compound  symmetry  system  functional  result
BiSbTe3  R3m, #160  two-dimensional (2D) nanosheet, thickness 1 layer  PBE+D3(BJ)  effective mass of electrons 0.10 m₀
Hf3CN2(010) slab  Immm, #71  4.6 Å thick film  DFT (PBE)  E_vac − E_F 2.63 eV